{"formula": "Rb2CuF5", "sg": "P4/mmm", "xc": "DFT-HSE06", "remark": "not the ground state", "elastic constant C44 [GPa]": 12.78, "largest spin moment on one atom [μB]": 1.311, "Poisson's ratio (Hill average)": 0.259, "longitudinal speed of sound in a polycrystal [km/s]": 3.534, "transverse speed of sound in a polycrystal [km/s]": 2.017, "elastic Debye temperature [K]": 250.2}